Computed values

## tetragonal La5Ag2Zn (No. 140)
AM05 results
N(E) within ~0.4 eV of EF: 1.224 states/eV per atom

## Zr4TiNbN6 (P3m1), C substituting for N (site 2 of 6), 1 in 24
r²SCAN results
remark: doubtful: the cells may differ in a second way, such as a distortion that only some of them made, so their differences needn't come from the stated change
N(E) within ~0.4 eV of EF: 0.352 states/eV per atom

## rhombohedral Ag3Ga2Al6 (No. 166), neutral Al vacancy (VAl) (next to 9 Al and 3 Ga), 44-atom supercell
MS-PBEl results
N(E) within ~0.4 eV of EF: 0.337 states/eV per atom

## orthorhombic ordered VMoGe1.5Si2.5 (No. 38), Ti-for-vanadium substitution (Ti_V) (next to 3 Ge and 7 Si), 1 in every 6 substituted
MS-PBEl results
N(E) within ~0.4 eV of EF: 0.346 states/eV per atom